| compound | space group | case | theory | γ_surf [J m-2] |
|---|---|---|---|---|
| Zn₂TeSe | No. 115 | (1 1 2)-oriented surface, top layer Zn₂TeSe, then Zn₂TeSe | r²SCAN+rVV10 | 0.5 |
| cadmium zinc telluride CdZn₃Te₄ | No. 215 | (2 1 0)-oriented surface, top layer half a layer of CdZn, then Te | r²SCAN+rVV10 | 0.7 |
| α-Ca(BH4)2 | Fddd | (011) surface, ending in B over 3 H | r²SCAN | 0.2 |
| NbAu intermetallic | No. 67 | (1 1 1)-oriented surface, top layer Nb, then Au | r²SCAN | 1.8 |
| PrNi₄Cd intermetallic | No. 216 | (1 0 0)-oriented surface, top layer half a layer of Pr, then 2 Ni | r²SCAN | 1.6 |
| cubic perovskite SrSiO₃ | - | (2 1 0)-oriented surface, top layer half a layer of SrO, then SiO₂ | r²SCAN | 0.6 |
| T′-La₂CuO₄ | - | (0 0 1)-oriented surface, top layer half a layer of CuO₂, then La | r²SCAN | 1.2 |
| zinc nickel oxide ZnNi₄O₅ | No. 71 | (0 1 1)-oriented surface, top layer half a layer of Zn, then O | r²SCAN+U | 1.6 |
| HgCdTe2 | Cm | (010) surface, ending in HgCdTe2 over HgCdTe2 | r²SCAN+rVV10 | 0.3 |
| calcium bismuth oxide Ca₄Bi₂O | No. 139 | (1 1 0)-oriented surface, top layer half a layer of Ca, then Ca₂Bi₂O | r²SCAN+rVV10 | 0.9 |
| Ga2GeSe | I-42d | (101) surface, ending in half a plane of Ga over Se | r²SCAN | 0.8 |
| Cu3Au-type TiPt₃ | - | (1 1 0)-oriented surface, top layer half a layer of TiPt, then 2 Pt | r²SCAN | 2.3 |